Task: estimate the DFT-PBEsol result for H2Mg2SiO5 (Imm2, #44).
Answer: volume per atom 12 Å3/atom